DFT results

At the r2SCAN level, Ta3WRu2 (101) in #123 (9.0 Å thick) shows an average nearest-neighbor distance of 2.628 angstrom, an extent of the slab's atomic coordinates along the surface normal of 7.697 angstrom and a minimum interatomic distance of 2.499 angstrom. According to HSE06, Sb6S2Te7 (110) in #12 (8.2 Å thick) has an average nearest-neighbor distance of 2.689 angstrom, an extent of the slab's atomic coordinates along the surface normal of 7.209 angstrom and a minimum interatomic distance of 2.440 angstrom. According to r2SCAN, the (110) surface of Sc4Te4Se in C2/m (15.1 Å film) has an average nearest-neighbor distance of 2.763 angstrom, an extent of the slab's atomic coordinates along the surface normal of 15.22 angstrom and a minimum interatomic distance of 2.557 angstrom. According to r2SCAN, the (110) surface of LaYAgCu in F-43m (5.1 Å film) has an average nearest-neighbor distance of 2.822 angstrom, an extent of the slab's atomic coordinates along the surface normal of 3.217 angstrom and a minimum interatomic distance of 2.767 angstrom. According to r2SCAN, the (100) surface of MnPt7Si2 in I4/mmm (7.9 Å film) (remark: not the ground state) has an average nearest-neighbor distance of 2.466 angstrom, an extent of the slab's atomic coordinates along the surface normal of 5.976 angstrom and a minimum interatomic distance of 2.346 angstrom. At the PBEsol level, a film with its surfaces parallel to the (110) planes of K2CuO2 (≈11-Å-thick layer with the outermost Cu substituted by Hg, indices in the ordered crystal's lattice basis) shows an average nearest-neighbor distance of 2.112 angstrom, a thickness d from the bottommost to the topmost atom of 8.297 angstrom and a d_NN between a substituted site and the rest of the film of 1.938 angstrom. According to PBEsol, a film with its surfaces parallel to the (010) planes of V4Ni2P3 (~10 Å slab cut parallel to {10-10} of the hexagonal parent structure, with Ta occupying the outermost V sites) has an average nearest-neighbor distance of 2.302 angstrom, a thickness d from the bottommost to the topmost atom of 9.359 angstrom and a d_NN between a substituted site and the rest of the film of 2.521 angstrom. According to r2SCAN, TiVC (100) in #119 (8.2 Å thick) has an average nearest-neighbor distance of 2.003 angstrom, an extent of the slab's atomic coordinates along the surface normal of 6.415 angstrom and a minimum interatomic distance of 1.922 angstrom. According to r2SCAN, Ta4Mo3 (11-20) in #160 (11.3 Å thick) has an average nearest-neighbor distance of 2.706 angstrom, an extent of the slab's atomic coordinates along the surface normal of 9.220 angstrom and a minimum interatomic distance of 2.655 angstrom. According to HSE06, SrZn2F6 (11-20) in #162 (10.6 Å thick) has an average nearest-neighbor distance of 2.040 angstrom, an extent of the slab's atomic coordinates along the surface normal of 9.817 angstrom and a minimum interatomic distance of 1.910 angstrom. According to PBEsol, a film with its surfaces parallel to the (10-10) planes of NaSrBi (≈7-Å-thick layer with the outermost Sr substituted by Ca, indices in the ordered crystal's lattice basis) has an average nearest-neighbor distance of 3.149 angstrom, a thickness d from the bottommost to the topmost atom of 5.233 angstrom and a d_NN between a substituted site and the rest of the film of 3.063 angstrom. At the PBEsol level, Hf2Ga5 (100) in #127 (9.3 Å thick) shows an average nearest-neighbor distance of 2.697 angstrom, an extent of the slab's atomic coordinates along the surface normal of 8.294 angstrom and a minimum interatomic distance of 2.440 angstrom. According to r2SCAN, Mo8Ru (110) in #139 (13.2 Å thick) has an average nearest-neighbor distance of 2.652 angstrom, an extent of the slab's atomic coordinates along the surface normal of 11.06 angstrom and a minimum interatomic distance of 2.596 angstrom. According to r2SCAN, the (100) surface of Rb2PdSe2 in Immm (3.8 Å film) has an average nearest-neighbor distance of 2.763 angstrom, an extent of the slab's atomic coordinates along the surface normal of 2.741 angstrom and a minimum interatomic distance of 2.334 angstrom. At the r2SCAN level, Mn2AlSi (100) in #139 (7.5 Å thick) shows an average nearest-neighbor distance of 2.542 angstrom, an extent of the slab's atomic coordinates along the surface normal of 6.042 angstrom and a minimum interatomic distance of 2.518 angstrom. At the r2SCAN level, LuPtP (11-20) in #187 (10.1 Å thick) shows an average nearest-neighbor distance of 2.519 angstrom, an extent of the slab's atomic coordinates along the surface normal of 8.539 angstrom and a minimum interatomic distance of 2.296 angstrom. According to r2SCAN, silver aluminium sulfide (10-10) in #166 (10.1 Å thick) has an average nearest-neighbor distance of 2.356 angstrom, an extent of the slab's atomic coordinates along the surface normal of 9.400 angstrom and a minimum interatomic distance of 2.229 angstrom. According to HSE06, CsPdBr3 (010) in #12 (10.7 Å thick) has an average nearest-neighbor distance of 2.682 angstrom, an extent of the slab's atomic coordinates along the surface normal of 8.935 angstrom and a minimum interatomic distance of 2.417 angstrom. According to r2SCAN, Co6Ga5Al (010) in #65 (12.0 Å thick) has an average nearest-neighbor distance of 2.419 angstrom, an extent of the slab's atomic coordinates along the surface normal of 10.43 angstrom and a minimum interatomic distance of 2.372 angstrom. According to HSE06, GaAl3As3Sb (11-20) in #156 (4.1 Å thick) has an average nearest-neighbor distance of 2.425 angstrom, an extent of the slab's atomic coordinates along the surface normal of 2.949 angstrom and a minimum interatomic distance of 2.393 angstrom. According to r2SCAN, a two-dimensional crystal of Al6Te5Se has an average nearest-neighbor distance of 2.578 angstrom, a thickness d from the bottommost to the topmost atom of 5.466 angstrom, an a-axis lattice constant of 4.055 angstrom, a unit-cell parameter b of 23.44 angstrom, an average bond length from Te to its 3 closest atoms of 2.679 angstrom and an average bond length from Se to its 3 closest atoms of 2.483 angstrom. At the PBEsol level, Ru2Co3Ni (11-20) in #156 (3.9 Å thick) shows an average nearest-neighbor distance of 2.329 angstrom, an extent of the slab's atomic coordinates along the surface normal of 2.476 angstrom and a minimum interatomic distance of 2.223 angstrom. At the r2SCAN level, the (110) surface of Rh5Pt3 in P4/mmm (3.8 Å film) shows an average nearest-neighbor distance of 2.596 angstrom, an extent of the slab's atomic coordinates along the surface normal of 1.861 angstrom and a minimum interatomic distance of 2.556 angstrom. At the r2SCAN level, MnNi5 (10-10) in #189 (11.1 Å thick) shows an average nearest-neighbor distance of 2.437 angstrom, an extent of the slab's atomic coordinates along the surface normal of 9.908 angstrom and a minimum interatomic distance of 2.402 angstrom. According to r2SCAN, HfTaNb (11-20) in #156 (4.7 Å thick) has an average nearest-neighbor distance of 2.666 angstrom, an extent of the slab's atomic coordinates along the surface normal of 2.360 angstrom and a minimum interatomic distance of 2.609 angstrom. At the PBEsol level, a film with its surfaces parallel to the (0001) planes of Ni2Sn3 (approx. thickness 12 Å, In instead of the outermost Sn) shows an average nearest-neighbor distance of 2.536 angstrom, a thickness d from the bottommost to the topmost atom of 10.54 angstrom and a d_NN between a substituted site and the rest of the film of 2.602 angstrom. At the PBEsol level, a (110) film of Ru4RhAl5 (about 9 Å thick ({310} on the underlying cubic axes), with Ga for the outermost Al) shows an average nearest-neighbor distance of 2.520 angstrom, a thickness d from the bottommost to the topmost atom of 8.253 angstrom and a d_NN between a substituted site and the rest of the film of 2.477 angstrom. According to r2SCAN, ZrTi2WN2 (010) in #38 (6.9 Å thick) has an average nearest-neighbor distance of 2.093 angstrom, an extent of the slab's atomic coordinates along the surface normal of 5.983 angstrom and a minimum interatomic distance of 2.007 angstrom. At the HSE06 level, CdZn2S3 (11-20) in #160 (3.9 Å thick) shows an average nearest-neighbor distance of 2.292 angstrom, an extent of the slab's atomic coordinates along the surface normal of 2.600 angstrom and a minimum interatomic distance of 2.258 angstrom. At the r2SCAN level, MgCuP (10-10) in #189 (21.7 Å thick) shows an average nearest-neighbor distance of 2.451 angstrom, an extent of the slab's atomic coordinates along the surface normal of 20.65 angstrom and a minimum interatomic distance of 2.332 angstrom. At the HSE06 level, the (010) surface of K2AuCoO4 in Amm2 (8.8 Å film) shows an average nearest-neighbor distance of 2.040 angstrom, an extent of the slab's atomic coordinates along the surface normal of 6.638 angstrom and a minimum interatomic distance of 1.817 angstrom. According to HSE06, Ga2Al3P5 (11-20) in #160 (3.9 Å thick) has an average nearest-neighbor distance of 2.281 angstrom, an extent of the slab's atomic coordinates along the surface normal of 2.291 angstrom and a minimum interatomic distance of 2.280 angstrom.